First-principles data

With r2SCAN+rVV10, we obtain for a free-standing fluorite-type CeO2 (Fm-3m) nanosheet with (111) faces and 5 cation layers (5 H2O adsorbed on each surface per 51 Å² cell) (remark: not checked against measurements) a surface stress along the cell's 7.67 Å edge (positive if tensile) of 0.41 N/m, a surface stress perpendicular to the cell's 7.67 Å edge (positive if tensile) of 0.58 N/m and a magnitude of the shear surface stress along the cell's 7.67 Å edge of 0.16 N/m.